Calculated properties

compound, symmetry, system, functional, remark, result
Al8Sb3P5, #5, -, DFT-LDA, doubtful: it includes the strain energy of another functional's geometry, energy of mixing from AlP and AlSb in the P42/mnm structure 62.17 meV/atom
SrPd2Ga3, P6/mmm, -, r2SCAN+SOC, doubtful: it includes the strain energy of another functional's geometry, formation energy -0.65 eV per atom
Y3Pd2Ga, P4/mmm, -, hybrid DFT (HSE06), -, density of states within about 0.4 eV of the Fermi level 0.461 states/eV per atom
Ni3MnSc2, #194, -, MACE-MPA-0 (machine-learned potential), -, elastic constant C44 42.80 GPa; Poisson's ratio (Hill average) 0.303; longitudinal speed of sound in a polycrystal 5.575 km/s; transverse speed of sound in a polycrystal 2.963 km/s; elastic Debye temperature 407.4 K
Na2SrO2, P-3m1, "(11-20) surface, 11.2 Å film", HISS+SOC, -, calculated band gap 3.62 eV
TiZrAs2 (11-20), #160, 3.7 Å thin film, MS-B86bl, -, density of states within about 0.2 eV of the Fermi level 0.674 states/eV per atom
InTi2 (11-20), #194, 7.0 Å thin film, hybrid DFT (HSE06), doubtful: it includes the strain energy of another functional's geometry, surface energy 1.76 J/m²
TiHf3As4 (11-20), #156, 7.4 Å thin film, DFT (PBEsol), -, surface energy 1.61 J/m²
AlIn7P4As4, #6, "neutral antisite aluminum on the phosphorus sublattice (site 3 of 4), 32 atoms/cell", r2SCAN-L, -, calculated gap between filled and empty levels 0.000 eV
Pb2InI5, #69, "neutral iodine monovacancy (14-fold site), 32 atoms/cell", DD-RSH-CAM, doubtful, net spin moment of the cell 1 μB
Cu7Ag (110), #123, 9.2 Å thin film, BEEF-vdW, -, density of states within about 0.2 eV of the Fermi level 0.290 states/eV per atom
AlIn3PSb3, #25, -, r2SCANh, -, calculated widest gap near the Fermi level 0.840 eV; calculated gap between filled and empty levels 0.840 eV
Ga2AgLa8 (010), #12, 7.7 Å thin film, hybrid DFT (HSE06), -, work function 3.01 eV
AlIn7As5Sb3, #6, "germanium incorporated on the antimony sublattice (site 1 of 3), substituted fraction x = 1/6", hybrid DFT (HSE06), -, calculated gap between filled and empty levels 0.000 eV
Zn5Pd6Fe (100), #12, 6.5 Å thin film, PBEsol+SOC, doubtful: it includes the strain energy of another functional's geometry, surface energy 1.43 J/m²
Y2TeSe (110), #99, 14.5 Å thin film, DFT (r2SCAN), -, density of states within about 0.2 eV of the Fermi level 0.479 states/eV per atom
Y2Ba2O5 (010), #12, 6.4 Å thin film, DFT (PBEsol), -, ionization potential 3.41 eV
MnMg13 (100), #12, 12.3 Å thin film, DFT (PBEsol), not the ground state; doubtful, spin polarisation near the Fermi level -13.73 %
CaPb2O2Cl2, C2/m, -, rVV10, -, calculated smallest direct gap 2.363 eV
Pt2MnSe6, #12, -, PBEsol+U+SOC, -, "largest spin moment on one atom 3.904 μB; largest orbital moment on one atom, in size 0.014 μB"
Cd2SSe, Pmmn, "neutral S-on-Se antisite, 32-atom cell", r2SCAN0, -, calculated widest gap near the Fermi level 1.645 eV; calculated gap between filled and empty levels 1.645 eV
K2SBr5Cl, #107, -, MS0, -, volume 30.5 Å³ per atom
Zn4Au5Ge (101), #123, 12.5 Å thin film, hybrid DFT (HSE06), -, work function 4.40 eV
Co4Ir, #139, -, PET-OMat-S (machine-learned potential), -, elastic constant C44 155.7 GPa; Poisson's ratio (Hill average) 0.253; longitudinal speed of sound in a polycrystal 5.157 km/s; transverse speed of sound in a polycrystal 2.966 km/s; elastic Debye temperature 432.0 K
Ta4Ba3O12, #229, -, DFT (r2SCAN), -, density of states within about 0.4 eV of the Fermi level 0.165 states/eV per atom
PbMg2S3, -, "(11-20) thin film, slab thickness of about 8 Å, indexed in the ordered cell, Pb atoms nearest the surface replaced with Zn", HSE03, -, calculated band gap 1.90 eV
AgAu3, #25, "neutral antisite gold on the silver sublattice, 32 atoms/cell", SCAN+rVV10, -, density of states within about 0.4 eV of the Fermi level 0.267 states/eV per atom
Ni2InO4, I41/amd, -, hybrid DFT (HSE06), "doubtful: the cells may be in different spin or electronic states, so their differences needn't come from the stated change", density of states within about 0.4 eV of the Fermi level 0.183 states/eV per atom
RhRuTi2, #225, "neutral titanium monovacancy, 32-atom host supercell, chemical potentials taken from the elemental phases", DFT (PBEsol), -, formation energy 2.11 eV
Mn2SrF6 (10-11), #162, 3.5 Å thin film, DFT (r2SCAN), -, electron affinity 2.09 eV
Zn2HgBeS4, #160, -, DFT (PBEsol), -, elastic Debye temperature 306.6 K
Fe7Co, I4/mmm, "(100) surface, 9.9 Å film", DFT (r2SCAN), -, work function 4.91 eV